DFT results

formula & symmetry & system & method & result \\
\hline
Nb2Ta3Hf2C7 & I4mm & B on the C site (site 6 of 7), B doping level: 14.3% & r²SCAN+SOC & DOS within ~0.4 eV of E_F 0.294 states/eV per atom \\
AlSiP3 & Pnma & (001) surface, film thickness 12.1 Å & HSE06 & CBM depth below vacuum 4.50 eV \\
CdAt2 & R-3m & - & M06 & calculated largest gap near E_F 2.453 eV; calculated HOMO-LUMO gap 2.453 eV \\
AgMg2BaSi & I4mm & - & PBEsol & DOS within ~0.4 eV of E_F 0.453 states/eV per atom \\